{"compound": "CuPd2WTe4", "space_group": "P-42m", "system": "(001) surface", "method": "r²SCAN+rVV10", "work function φ [eV]": 4.31}
{"compound": "NaGdZn2N16H32Cl8", "space_group": "P2/m, No. 10", "method": "a learned potential, harmonic, on a structure that the potential relaxed and DFT didn't", "lowest Γ-point optical phonon frequency from a machine-learned potential (negative if imaginary) [1/cm]": -55, "ML-potential frequency of the top Gamma-point phonon excluding the LO shift [1/cm]": 3558, "phonon ω_min over cell-doubling q (ML potential, < 0 if imaginary) [1/cm]": -60, "largest imaginary phonon frequency from a machine-learning potential (given as negative, 0 if none) [1/cm]": -60, "MLIP maximum phonon frequency [1/cm]": 3558}
{"compound": "CdSnF6", "space_group": "R-3, No. 148", "method": "r²SCAN+rVV10", "net spin moment [Bohr magnetons per atom]": 0.00}
{"compound": "Ba4CuNiTi2O12", "space_group": "Cm", "method": "hybrid DFT (HSE06)", "calculated direct band gap [eV]": 1.95}
{"compound": "ScHf2N", "space_group": "R-3m", "system": "(0001) surface", "method": "DFT (r2SCAN)", "surface formation energy [J/m2]": 1.58}
{"compound": "ordered Rb0.5KNa0.5Mg3SnO6", "space_group": "C2/m, No. 12", "method": "DFT (r2SCAN)", "volume per atom [A^3/atom]": 11.8}
{"compound": "Sc2Co3Ga", "space_group": "P63/mmc, No. 194", "method": "DFT (r2SCAN)", "ρ_calc [g/cm3]": 6.41, "formation energy with respect to competing phases [meV atom⁻¹]": -28, "E_coh per atom [eV atom⁻¹]": 4.59, "DOS at EF [per eV per atom]": 0.66}
{"compound": "Ni8Cu3Ga4Ge2Si2", "space_group": "Amm2, No. 38", "method": "DFT (r2SCAN)", "net spin moment [Bohr magnetons per atom]": 0.00}
{"compound": "V2O5", "space_group": "P63/m, No. 176", "method": "hybrid DFT (HSE06)", "calculated bandgap energy [eV]": 3.63, "experiment": "V2O5 (Pmmn): band gap = 2.2 eV (indirect)"}
{"compound": "Na4GaVN4", "space_group": "P21/c, No. 14", "method": "DFT (r2SCAN)", "volume per atom [A^3/atom]": 14.6}
{"compound": "KSbO3", "space_group": "R-3", "method": "rev-vdW-DF2", "ρ_calc [g/cm3]": 4.44, "formation energy with respect to competing phases [meV atom⁻¹]": -84}
{"compound": "(110)-oriented BaAlGeN3 surface", "space_group": "Pmc21, No. 26", "method": "DFT (r2SCAN)", "semilocal ionization energy [eV]": 2.60, "χ (semilocal DFT) [eV]": -0.06}
{"compound": "BaSrAlNbO6", "space_group": "F-43m, No. 216", "method": "DFT (r2SCAN)", "K0 [GPa]": 180}
{"compound": "Sr4Bi2Se", "space_group": "I-42d, No. 122", "method": "r²SCAN+rVV10", "ΔEf [eV atom⁻¹]": -1.45}
{"compound": "Hf2TiWC4", "space_group": "P2/m, No. 10", "method": "DFT (r2SCAN)", "K0 [GPa]": 285}
{"compound": "Y2HfN3", "space_group": "P-3m1, No. 164", "method": "DFT (r2SCAN)", "ρ_calc [g/cm3]": 8.21, "formation energy with respect to competing phases [meV atom⁻¹]": 10, "E_coh per atom [eV atom⁻¹]": 6.80, "DOS at EF [per eV per atom]": 0.18}